DFT results

Cs2CaCdI6 (P-3m1) by r2SCAN+rVV10 -> electric field gradient Vzz at Cs 1.99 ×10²¹ V/m², ηQ(Cs) 0.00, absolute value of the nuclear quadrupole coupling constant of cesium 0.165 MHz, highest pure quadrupole resonance frequency of cesium 0.035 MHz, electric field gradient Vzz at Ca -0.114 ×10²¹ V/m², ηQ(Ca) 0.00
Co2 Si7 Y3 (No. 65) by r2SCAN -> electric field gradient Vzz at Co 0.97 ×10²¹ V/m², ηQ(Co) 0.68, absolute value of the nuclear quadrupole coupling constant of cobalt 9.84 MHz, highest pure quadrupole resonance frequency of cobalt 2.01 MHz
C₃H₆Br₂Cu₂N₆ (No. 11) by r2SCAN+rVV10 -> electric field gradient Vzz at Cu -6.29 ×10²¹ V/m², ηQ(Cu) 0.49, absolute value of the nuclear quadrupole coupling constant of copper 33.4 MHz, highest pure quadrupole resonance frequency of copper 17.4 MHz, electric field gradient Vzz at Br 13.1 ×10²¹ V/m², ηQ(Br) 0.77
Nb1 Rh1 Ta1 Ti1 (No. 99) by r2SCAN -> electric field gradient Vzz at Rh -9.80 ×10²¹ V/m², ηQ(Rh) 0.00
GdMoN3 (C2/c) by r2SCAN -> electric field gradient Vzz at Mo 6.77 ×10²¹ V/m², ηQ(Mo) 0.48, absolute value of the nuclear quadrupole coupling constant of molybdenum 3.60 MHz, highest pure quadrupole resonance frequency of molybdenum 1.04 MHz
Pd4Pt3Zn2 (C2/m) by r2SCAN -> electric field gradient Vzz at Zn -1.59 ×10²¹ V/m², ηQ(Zn) 0.67, absolute value of the nuclear quadrupole coupling constant of zinc 4.69 MHz, highest pure quadrupole resonance frequency of zinc 1.31 MHz
Br6 Si1 Y4 (No. 55) by r2SCAN+rVV10 -> electric field gradient Vzz at Si -0.54 ×10²¹ V/m², ηQ(Si) 0.10
Ca2 K3 O6 Ru1 (No. 12) by r2SCAN -> electric field gradient Vzz at Ca 3.58 ×10²¹ V/m², ηQ(Ca) 0.03, absolute value of the nuclear quadrupole coupling constant of calcium 3.53 MHz, highest pure quadrupole resonance frequency of calcium 0.757 MHz, electric field gradient Vzz at Ru 0.62 ×10²¹ V/m², ηQ(Ru) 0.05
SrTiPt2Al (I-4m2) by r2SCAN -> electric field gradient Vzz at Sr 5.81 ×10²¹ V/m², ηQ(Sr) 0.00, absolute value of the nuclear quadrupole coupling constant of strontium 42.8 MHz, highest pure quadrupole resonance frequency of strontium 7.14 MHz, electric field gradient Vzz at Ti 1.87 ×10²¹ V/m², ηQ(Ti) 0.00
ScPt8 (I4/mmm) by r2SCAN -> electric field gradient Vzz at Sc -0.33 ×10²¹ V/m², ηQ(Sc) 0.00, absolute value of the nuclear quadrupole coupling constant of scandium 1.74 MHz, highest pure quadrupole resonance frequency of scandium 0.372 MHz
Ni3 Zn1 Zr2 (No. 194) by r2SCAN -> electric field gradient Vzz at Zr 1.23 ×10²¹ V/m², ηQ(Zr) 0.00, absolute value of the nuclear quadrupole coupling constant of zirconium 5.24 MHz, highest pure quadrupole resonance frequency of zirconium 1.57 MHz, electric field gradient Vzz at Ni 1.25 ×10²¹ V/m², ηQ(Ni) 0.93
Al4 Pd2 Y1 (No. 62) by r2SCAN -> electric field gradient Vzz at Y 4.06 ×10²¹ V/m², ηQ(Y) 0.61
CaAgAu2Al2 (P-3m1) by r2SCAN -> electric field gradient Vzz at Al 2.24 ×10²¹ V/m², ηQ(Al) 0.00, absolute value of the nuclear quadrupole coupling constant of aluminum 7.94 MHz, highest pure quadrupole resonance frequency of aluminum 2.38 MHz
Cs2FeI4 (P21/m) by r2SCAN+U+rVV10 -> electric field gradient Vzz at Fe 19.0 ×10²¹ V/m², ηQ(Fe) 0.03
C2 P1 Si1 V4 (No. 187) by r2SCAN -> electric field gradient Vzz at Si -6.38 ×10²¹ V/m², ηQ(Si) 0.00, electric field gradient Vzz at C 0.18 ×10²¹ V/m², ηQ(C) 0.00, electric field gradient Vzz at P -3.77 ×10²¹ V/m², ηQ(P) 0.00
Al1 C1 Hf1 Ta1 (No. 187) by r2SCAN -> electric field gradient Vzz at Hf 10.5 ×10²¹ V/m², ηQ(Hf) 0.00, absolute value of the nuclear quadrupole coupling constant of hafnium 854 MHz, highest pure quadrupole resonance frequency of hafnium 183 MHz, electric field gradient Vzz at Ta 7.55 ×10²¹ V/m², ηQ(Ta) 0.00
Al5 Au1 Pt1 Sr1 (No. 44) by r2SCAN -> electric field gradient Vzz at Sr 7.54 ×10²¹ V/m², ηQ(Sr) 0.15, absolute value of the nuclear quadrupole coupling constant of strontium 55.6 MHz, highest pure quadrupole resonance frequency of strontium 9.25 MHz
C₁₂H₁₄Cl₂O₅S (No. 2) by r2SCAN+rVV10 -> electric field gradient Vzz at S -20.5 ×10²¹ V/m², ηQ(S) 0.40, absolute value of the nuclear quadrupole coupling constant of sulfur 34.4 MHz, highest pure quadrupole resonance frequency of sulfur 17.7 MHz
Ba3 Cu1 Pt2 (No. 62) by r2SCAN -> electric field gradient Vzz at Cu 6.55 ×10²¹ V/m², ηQ(Cu) 0.13, absolute value of the nuclear quadrupole coupling constant of copper 34.8 MHz, highest pure quadrupole resonance frequency of copper 17.5 MHz
Y2MgPd5Zn2 (P4/mbm) by r2SCAN -> electric field gradient Vzz at Y -4.14 ×10²¹ V/m², ηQ(Y) 0.97, electric field gradient Vzz at Mg -0.23 ×10²¹ V/m², ηQ(Mg) 0.00, absolute value of the nuclear quadrupole coupling constant of magnesium 1.11 MHz, highest pure quadrupole resonance frequency of magnesium 0.333 MHz
Ta6RuGa (Pm-3) by r2SCAN -> electric field gradient Vzz at Ta -22.4 ×10²¹ V/m², ηQ(Ta) 0.48, absolute value of the nuclear quadrupole coupling constant of tantalum 1720 MHz, highest pure quadrupole resonance frequency of tantalum 360 MHz, electric field gradient Vzz at Ru 0.00 ×10²¹ V/m², electric field gradient Vzz at Ga 0.00 ×10²¹ V/m²
La8 N1 S3 Te3 (No. 166) by r2SCAN+rVV10 -> electric field gradient Vzz at S -0.92 ×10²¹ V/m², ηQ(S) 0.30, absolute value of the nuclear quadrupole coupling constant of sulfur 1.54 MHz, highest pure quadrupole resonance frequency of sulfur 0.782 MHz
Pt1 Rh6 Ru1 (No. 123) by r2SCAN -> electric field gradient Vzz at Ru -0.73 ×10²¹ V/m², ηQ(Ru) 0.00, absolute value of the nuclear quadrupole coupling constant of ruthenium 8.07 MHz, highest pure quadrupole resonance frequency of ruthenium 2.42 MHz
Al3 Y2 Zn5 (No. 115) by r2SCAN -> electric field gradient Vzz at Y 4.17 ×10²¹ V/m², ηQ(Y) 0.06
MnPt6Ga (P4/mmm) by r2SCAN -> electric field gradient Vzz at Mn -0.10 ×10²¹ V/m², ηQ(Mn) 0.00, absolute value of the nuclear quadrupole coupling constant of manganese 0.836 MHz, highest pure quadrupole resonance frequency of manganese 0.251 MHz, electric field gradient Vzz at Ga -0.26 ×10²¹ V/m², ηQ(Ga) 0.00
BaLaMnNbO6 (P1) by r2SCAN+U -> electric field gradient Vzz at Nb 1.14 ×10²¹ V/m², ηQ(Nb) 0.89, absolute value of the nuclear quadrupole coupling constant of niobium 8.83 MHz, highest pure quadrupole resonance frequency of niobium 1.37 MHz
YNiGe2 (Immm) by r2SCAN -> electric field gradient Vzz at Ni 2.36 ×10²¹ V/m², ηQ(Ni) 1, absolute value of the nuclear quadrupole coupling constant of nickel 9.25 MHz, highest pure quadrupole resonance frequency of nickel 5.33 MHz
C1 Cu1 Ru1 Y2 (No. 123) by r2SCAN -> electric field gradient Vzz at Y -16.8 ×10²¹ V/m², ηQ(Y) 0.52, electric field gradient Vzz at Ru -30.4 ×10²¹ V/m², ηQ(Ru) 0.00, absolute value of the nuclear quadrupole coupling constant of ruthenium 338 MHz, highest pure quadrupole resonance frequency of ruthenium 101 MHz
Fe1 Ni4 (No. 71) by r2SCAN -> electric field gradient Vzz at Fe -2.82 ×10²¹ V/m², ηQ(Fe) 0.27
Pb2TcBr8 (C2/m) by r2SCAN+rVV10 -> electric field gradient Vzz at Pb -6.55 ×10²¹ V/m², ηQ(Pb) 0.66, electric field gradient Vzz at Tc 1.39 ×10²¹ V/m², ηQ(Tc) 0.10, absolute value of the nuclear quadrupole coupling constant of technetium 4.32 MHz, highest pure quadrupole resonance frequency of technetium 0.719 MHz
As1 Bi1 Te4 Tl2 (No. 10) by r2SCAN+rVV10 -> electric field gradient Vzz at Bi 3.48 ×10²¹ V/m², ηQ(Bi) 0.19, absolute value of the nuclear quadrupole coupling constant of bismuth 35.5 MHz, highest pure quadrupole resonance frequency of bismuth 5.90 MHz, electric field gradient Vzz at As -1.92 ×10²¹ V/m², ηQ(As) 0.84
C₁₂H₁₂N₄S₂ (No. 14) by r2SCAN+rVV10 -> electric field gradient Vzz at S -21.3 ×10²¹ V/m², ηQ(S) 0.84, absolute value of the nuclear quadrupole coupling constant of sulfur 35.8 MHz, highest pure quadrupole resonance frequency of sulfur 19.9 MHz